DFT results

Task: estimate the r²SCAN result for orthorhombic intermetallic Er3Pt (Pnma) (remark: 4f levels left out).
Answer: states at Fermi level with spin-orbit coupling 0.95 per eV per atom

Q: What does r²SCAN shifted to the HSE06 gap give for K2Ca2WO6 (C2/m)?
A: The refractive index at long wavelengths is 1.83, the electronic permittivity is 3.36, the refractive index at 589 nm is 1.87, the birefringence at long wavelengths is 0.068, the birefringence at 589 nm is 0.073 and the Abbe number is 29.

Q: What does r²SCAN shifted to the HSE06 gap give for orthorhombic protactinium uranium oxide (PaU2O8) (Pmma)?
A: The theoretical onset above band gap is 0.00 eV, the onset of direct absorption at 10 per μm is 2.59 eV, the direct absorption at 589 nm is 0.00 per μm and the efficiency of an ideal solar cell 0.5 μm thick by direct absorption is 6.3 %.

Task: estimate the r²SCAN shifted to the HSE06 gap result for Y(OH)Se (P21/m).
Answer: refractive index at long wavelengths 2.22, electronic permittivity 4.92, refractive index at 589 nm 2.32, birefringence at long wavelengths 0.240, birefringence at 589 nm 0.296 and Abbe number 17

Task: estimate the r²SCAN result for cubic zirconium titanium nitride (Zr3TiN) (Pm-3m).
Answer: shear modulus 79.2 GPa, Young's modulus 200 GPa, Poisson ratio 0.26, density 6.09 g/cm³, hydrostatic bulk modulus 140 GPa and universal anisotropy index 0.09

Task: estimate the r²SCAN+rVV10 result for trigonal rubidium potassium bromide (RbK2Br3) (P-3m1).
Answer: hole mass (in the ab plane) 3.1 m_e and hole mass (along c) 3.6 m_e

Task: estimate the r²SCAN result for trigonal titanium niobium tin carbide (Ti3NbSn2C2) (P3m1).
Answer: wavelength (dip in reflectance) 610 nm and reflectance (dip in reflectance) 44 %

Task: estimate the r²SCAN+rVV10 result for orthorhombic barium scandium indium selenide (Ba2ScInSe5) (Cmc21).
Answer: bulk modulus 42 GPa

Task: estimate the r²SCAN+U result for monoclinic barium cobalt fluoride (BaCoF5) (C2/m).
Answer: mean Bader basin volume (Ba) 22.4 Å³, mean Bader basin volume (Co) 7.3 Å³ and mean Bader basin volume (F) 13.3 Å³

Task: estimate the r²SCAN+rVV10 result for Ca5YSe6 (C2/m).
Answer: interband ε2 (3 eV) 0.16 and interband ε2 (5 eV) 6.3

Q: What does r²SCAN+rVV10 give for the 121Sb Mössbauer effect in monoclinic AlSbSe4 (C2/m)?
A: The isomer shift against InSb (Sb) is 0.95 mm/s, the quadrupole coupling (Sb) is 2.37 mm/s, the field gradient Vzz (Sb) is -5.39 ×10²¹ V/m² and the field gradient's asymmetry (Sb) is 0.26.

Task: estimate the r²SCAN result for tetragonal intermetallic Sc4AuAl3 (P4/mmm).
Answer: plasma frequency 3.19 eV, rms Fermi velocity 3.71 ×10⁵ m/s, resistivity times mean free path 19.4 ×10⁻¹⁶ Ω m², lowest plasma frequency 2.37 eV, highest plasma frequency 3.53 eV and resistivity times mean free path along best axis 16.0 ×10⁻¹⁶ Ω m²

Task: estimate the r²SCAN+rVV10 result for monoclinic Y6GeAs2Te3 (C2/m).
Answer: mean Bader charge (Y) 1.74 e, mean Bader charge (Ge) -2.18 e, mean Bader charge (As) -1.97 e and mean Bader charge (Te) -1.43 e

Q: What does r²SCAN give for SrPt3Si (C2/m)?
A: The absorption of a small sphere in water (400 to 700 nm) is 19 μm²/μm³ and the absorption of a small sphere in water (700 to 1350 nm) is 4.7 μm²/μm³.

Q: What does r²SCAN give for Rb4CdV5O15Cl (P4)?
A: The elastic constant (C16) is 1.2 GPa.

Task: estimate the r²SCAN result for monoclinic intermetallic La8RhPt2 (C2/m).
Answer: states at the Fermi level 0.92 per eV per atom

Task: estimate the r²SCAN result for orthorhombic intermetallic Rh4PtGa (Cmmm).
Answer: permittivity at 633 nm (ε1) -20 and permittivity at 633 nm (ε2) 29

Q: What does r²SCAN + spin-orbit coupling give for tetragonal Sr2ScHO3 (P4/nmm)?
A: The r2SCAN gap with the coupling is 4.17 eV.

Q: What does r²SCAN give for tetragonal GdBi2O4Cl (P4/mmm)?
A: The largest spin moment within a sphere is 6.89 μB.

Task: estimate the r²SCAN result for NiRhPt2 (P4/mmm).
Answer: electrons per atom (filled shells, Ni 3d) 8.7, band centre from the Fermi level (filled shells, Ni 3d) -2.06 eV, electrons per atom (filled shells, Rh 4d) 8.2, band centre from the Fermi level (filled shells, Rh 4d) -2.71 eV, electrons per atom (filled shells, Pt 5d) 8.9 and band centre from the Fermi level (filled shells, Pt 5d) -3.67 eV

Q: What does r²SCAN+rVV10 give for triclinic C13H8Br3NO (P-1)?
A: The hole mass (at 12° from [1−10]) is 2.3 m_e, the hole mass (at 20° from a) is 6.7 m_e and the hole mass (at 9° from the normal to the ab plane) is 22 m_e.

Task: estimate the r²SCAN+rVV10 result for monoclinic C6H4BO2Br (C2/c).
Answer: quadrupole coupling size (O) 7.98 MHz, highest NQR line (O) 2.39 MHz, field gradient Vzz (Br) 48.4 ×10²¹ V/m², field gradient's asymmetry (Br) 0.21, quadrupole coupling size (Br) 361 MHz and highest NQR line (Br) 182 MHz

Q: What does r²SCAN give for YRhPdGe2 (P4/nmm)?
A: The bulk modulus is 139 GPa.

Task: estimate the r²SCAN result for monoclinic NaScCr2O8·2H2O (C2/c).
Answer: electron density of states mass 8.5 m_e, effective density of conduction states at 300 K 6.3e+20 per cm³, distance to the next conduction band 0.00 eV, hole mass 6.5 m_e, hole density of states mass 9.9 m_e and effective density of valence states at 300 K 7.8e+20 per cm³

Task: estimate the r²SCAN result for Mo2PtC (P-3m1).
Answer: volume 13 Å³/atom

Q: What does r²SCAN+rVV10 give for CsCuPuS3 (Cmcm)?
A: The band centre from the valence band top (filled shells, Pu 5f) is -1.43 eV, the electrons per atom (filled shells, S 3p) is 4.7 and the band centre from the valence band top (filled shells, S 3p) is -2.81 eV.

Q: What does HSE give for Na3ScU2N6 (C2/m)?
A: The theoretical band gap is 2.6 eV.

Q: What does r²SCAN+rVV10 give for C20H10La2O18 (P-1)?
A: The bulk modulus is 46 GPa.

Task: estimate the r²SCAN+rVV10 result for triclinic C6H5IN2O2 (P-1).
Answer: bulk over shear modulus 2.48, longitudinal sound speed 3.13 km/s, transverse sound speed 1.60 km/s, mean sound speed 1.80 km/s, Debye temperature 238 K and minimum lattice thermal conductivity 0.70 W/(m K)

Task: estimate the HSE result for Y2CrVO8 (F222).
Answer: theoretical band gap 2.1 eV

Q: What does r²SCAN give for tetragonal gold indium bismuth antimonide (Au4InBiSb2) (I4/mmm)?
A: The plasma frequency is 7.95 eV, the rms Fermi velocity is 11.8 ×10⁵ m/s, the resistivity times mean free path is 9.58 ×10⁻¹⁶ Ω m², the lowest plasma frequency is 7.52 eV, the highest plasma frequency is 8.16 eV and the resistivity times mean free path along best axis is 9.12 ×10⁻¹⁶ Ω m².

Q: What does r²SCAN+rVV10 give for rhombohedral potassium samarium sulfide (KSmS2) (R-3m)?
A: The elastic constant (C11) is 98.9 GPa, the elastic constant (C12) is 26.5 GPa, the elastic constant (C13) is 26.7 GPa, the elastic constant (C33) is 72.6 GPa, the elastic constant (C44) is 30.2 GPa and the elastic constant (C14) is 10.5 GPa.